DFT results

1. WO3 (space group P21/c), interstitial Mn, with the pure elements as reservoirs: DFT-HSE06 (remark: a lower state may be missing; an unsure finite-size correction; a hybrid suits this metal reservoir poorly; not checked against measurements) formation energy in the +7 charge state with the Fermi level at the valence band maximum -12.50 eV